Simulation summary

According to PET-OMat-S (machine-learned potential), Ba2CoNaN [P4/mmm] has a bulk modulus of 43 GPa.
According to PBEsol, Ga4In3P5As2 [R3m] (-3% (0001) biaxial strain) has an energy relative to the unstrained cell of 21.07 meV/atom and a mean in-plane stress, positive in tension of -5.010 GPa.
At the HSE06+D3(BJ) level, CH3Cl3Sn [Pnma] (strained +1.2% in shear between [001] and [010]) shows a computed band gap of 5.11 eV.
According to r2SCAN, Co5Ni3Pt2 [Amm2] has a net magnetic moment of 1.27 μB/atom.
At the r2SCAN+D3(BJ) level, C6H8N2O3 [C2/c] (under 6 GPa) shows a computed band gap of 3.14 eV.
At the r2SCAN level, La3Pt3Bi4 [I-43d] (+2% biaxial strain parallel to (001), zero out-of-plane strain) shows a mean distance to the nearest neighbour of 2.965 Å, a shortest distance from Bi to its first shell of neighbours of 2.879 Å and a longest distance from Bi to its first shell of neighbours of 2.904 Å.
At the PET-OMAD-S (machine-learned potential) level, Ta2Nb2VN5 [P-6m2] (+3% biaxial strain parallel to (0001), zero out-of-plane strain) shows an energy relative to the unstrained cell of 38.55 meV/atom and a mean in-plane stress, positive in tension of 18.79 GPa.
At the r2SCAN+D3(BJ) level, B4NP2As [Pmm2] (under 3 GPa) shows a lattice constant a of 3.072 Å, a lattice constant b of 6.586 Å, a lattice constant c of 5.355 Å, a density of 2.975 g/cm³, a mean distance to the nearest neighbour of 1.706 Å and a shortest distance from P to its first shell of neighbours of 1.732 Å.